Simulation summary

Ce3MnBi5 in P63/mcm was studied in r2SCAN+rVV10, where its sizes of spin moments (with spin-orbit coupling, Ce) equals 0.98 μB, its sizes of spin moments (with spin-orbit coupling, Mn) equals 4.19 μB and its net spin moment (with spin-orbit coupling) equals 6.97 μB per formula unit.